Simulation summary

r2SCAN+U gives the (110) face of manganese vanadium oxide (Mn3V2O8) [Cmce] an adsorption energy of atomic hydrogen on a surface anion of -0.21 eV.
r2SCAN+U gives the (100) double perovskite Ba2MnWO6 surface [Fm-3m] (on: anion) an adsorption energy of atomic hydrogen on a surface anion of 0.18 eV.